Within PET-OMat-S (machine-learned potential), a (111)-oriented face-centered cubic Ag surface (4.8-Å-thick slab) is found to have an E_surf of 0.7 J/m². In experiments on Ag (Fm-3m), the mean surface energy is 1.14 J/m².